When a free-standing (111) slab, 3.11 nm thick, of cubic Ir (Fm-3m) (14 atomic planes, ordered array of 7.8 H adatoms per nm² on the upper surface, at 300 K, current flow in the [1-21] direction) is calculated with PBEsol + non-self-consistent spin-orbit coupling on rescaled r2SCAN geometries (remark: not checked against measurements), the ballistic electrical conductance per unit transverse length is 57.6 G₀/nm, the ballistic conductance normalised to cross-sectional area is 1.44 ×10¹⁵ S/m², the ballistic conductance per area normalized to the bulk value is 0.750, the electrical conductivity normalized to the bulk value for the same constant relaxation time is 0.593 and the ballistic conductance ratio G/G_clean (same crystallographic direction) is 0.880.
We ran RPBE on rescaled r2SCAN geometries on a free-standing (110) slab, 0.38 nm thick, of cubic Co1 Si2 (Fm-3m) ([001] transport, 2 ML slab, 300 K) (remark: not checked against measurements) and found that its ballistic conductance per width G/W at -0.2 eV relative to the Fermi level is 3.30 G₀/nm, its ballistic conductance per width G/W at -0.1 eV relative to the Fermi level is 3.31 G₀/nm, its ballistic conductance per width G/W at +0.1 eV relative to the Fermi level is 2.66 G₀/nm and its ballistic conductance per width G/W at +0.2 eV relative to the Fermi level is 2.57 G₀/nm.
When a free-standing (110) slab, 1.12 nm thick, of cubic Mo (Im-3m) (5 atomic planes, ordered array of 7.1 N adatoms per nm² on the upper surface, at 300 K, current flow in the [1-1-1] direction) is calculated with r2SCAN (remark: not checked against measurements), the ballistic electrical conductance per unit transverse length is 12.9 G₀/nm, the ballistic conductance normalised to cross-sectional area is 0.898 ×10¹⁵ S/m², the ballistic conductance per area normalized to the bulk value is 0.746, the electrical conductivity normalized to the bulk value for the same constant relaxation time is 0.525 and the ballistic conductance ratio G/G_clean (same crystallographic direction) is 0.676.
We ran PBEsol on rescaled r2SCAN geometries on a free-standing (110) slab, 0.51 nm thick, of cubic Cu (Fm-3m) ([001] transport, 4 ML slab, 300 K) (remark: not checked against measurements) and found that its ballistic electrical conductance per unit transverse length is 7.53 G₀/nm, its ballistic conductance normalised to cross-sectional area is 1.16 ×10¹⁵ S/m², its ballistic conductance per area normalized to the bulk value is 1.04 and its electrical conductivity normalized to the bulk value for the same constant relaxation time is 0.906.